Q: What does DFT-LDA give for the (100) surface of orthorhombic GaAl2As3 (gallium aluminum arsenide) (No. 36) (12.0 Å film)?
A: The ionization potential is 5.4 eV.

Task: estimate the r2SCAN meta-GGA result for Na2UO3 (C2/m).
Answer: net magnetic moment 0.3 μB per atom

Q: What does r2SCAN+rVV10 give for orthorhombic intermetallic Pt3Ir2Al (No. 65) (remark: doubtful: it includes the strain energy of another functional's geometry)?
A: The formation energy is -0.3 eV per atom.

Q: What does PBE0-1/3 give for a titanium dopant on an indium site in trigonal InAl4BAs6 (No. 156) (1 in 4) (remark: doubtful)?
A: The calculated widest gap near the Fermi level is 0.921 eV.